At the r2SCAN+rVV10 level, bis(ethylcyclopentadienyl)ruthenium adsorbed on a full inhibitor layer of diethyl disulfide (bound by Et2S2 → 2 C2H5S*; 2.8 per nm²), less one molecule per cell, on bare TiN(100) (1.78 nm² cell) shows a shortest distance from the molecule's H to an inhibitor's H of 2.11 Å, a height of the precursor's Ru above the undisturbed layer's top heavy atom of 1.6 Å and a net Bader charge of the adsorbed molecule of 0.00 e. At the r2SCAN+rVV10 level, bis(acetylacetonato)dicarbonylruthenium adsorbed on a full inhibitor layer of acetic acid (bound by AcOH → C2H3O2* + ½ H2; 7.6 per nm²) on bare Ru(0001) (1.57 nm² cell) shows a shortest distance from the molecule's H to an inhibitor's H of 2.18 Å, a height of the precursor's Ru above the undisturbed layer's top heavy atom of 4.5 Å and a net Bader charge of the adsorbed molecule of -0.01 e.